| Crystal | Space group | Case | Theory | Remark | Result |
|---|---|---|---|---|---|
| baddeleyite-type HfO$_{2}$ | - | tin-on-hafnium substitution adjacent to a silicon-on-hafnium substitution, charge +1, spin 1/2, about C1 symmetry, nucleus: O with 1 Si at 1.67 Å and 2 Hf at 2.21 to 2.76 Å, 2.14 Å from the atom with the most spin | DD-PBE0 on HSE06 geometries | - | isotropic ¹⁷O hyperfine coupling a -62.0 MHz; axial ¹⁷O hyperfine coupling b (A∥ = a + 2b) -56.1 MHz; quadrupole coupling eQVzz/h of ¹⁷O 5.73 MHz; net spin on the atom (in its Voronoi cell) 0.335 electrons |
| monoclinic ZrO$_{2}$ | P2$_{1}$/c, No. 14 | titanium-on-zirconium substitution adjacent to a germanium-on-zirconium substitution, charge +1, spin 1/2, about C1 symmetry, nucleus: O with 1 Ge at 1.88 Å, 2 Zr at 2.26 to 2.77 Å and 1 Ti at 2.44 Å, 2.3 Å from the atom with the most spin | r2SCAN on HSE06 geometries | a lower, rearranged state exists; in a test radical the isotropic part was over 25% off the all-electron value | isotropic ¹⁷O hyperfine coupling a -59.6 MHz; axial ¹⁷O hyperfine coupling b (A∥ = a + 2b) -41.7 MHz |
| sapphire (Al$_{2}$O$_{3}$) | - | mercury-on-aluminum substitution, charge 0, spin 1/2, about C1 symmetry, nucleus: O with 3 Al at 1.82 to 1.94 Å and 1 Hg at 2.08 Å, 3.0 Å from the atom with the most spin | r2SCAN on HSE06 geometries | in a test radical the isotropic part was over 25% off the all-electron value | isotropic ¹⁷O hyperfine coupling a -13.7 MHz; axial ¹⁷O hyperfine coupling b (A∥ = a + 2b) -14.7 MHz |